Si(001)/SiO<sub>2</sub> system, Si dangling bond (backed by three Si, a model of the Pb1 centre) with N in place of the Si near the interface, at a depth of 0.7 Å in the Si from interface 2; HISS (remark: one site in one model; one charge is only metastable; the same calculation in HSE06 missed its lab check); (0/-2) charge transition level above the Si VBM: 2.02 eV
an N vacancy near the interface of Si3N4 on Si(111), 3.6 Å into the amorphous Si3N4 from interface 2, at a site bonded to 3 Si; r2SCAN (remark: one site in one model; one charge is only metastable; the glass itself may hold the carrier; the carrier is trapped on other atoms nearby; not converged with the cell's size; the same calculation in HSE06 missed its lab check); (+3/+2) charge transition level above the Si VBM: -0.28 eV
O interstitial near the interfaces of a HfO<sub>2</sub>/SiO<sub>2</sub>/Si(110) gate stack, 0.7 Å into the amorphous SiO2 from interface 3, the second interface of SiO2 with HfO2, bonded to 1 Hf + 1 O at charge 0, bonded to 3 Hf at charge -2; HSE06 (remark: one site in one model; one charge is only metastable; a lower state of another sort isn't counted; this method missed its lab check); (0/-1) charge transition level above the Si VBM: -1.13 eV; trap level depth E<sub>c</sub> − E<sub>t</sub> for the 0/-1 transition, relative to E<sub>c</sub> of silicon: 2.25 eV; (0/-1) charge transition level above the a-HfO<sub>2</sub> VBM: 1.46 eV; CTL (0/-1) depth below the a-HfO<sub>2</sub> CBM: 4.09 eV; (0/-1) charge transition level above the a-SiO<sub>2</sub> VBM: 2.16 eV; CTL (0/-1) depth below the a-SiO<sub>2</sub> CBM: 5.31 eV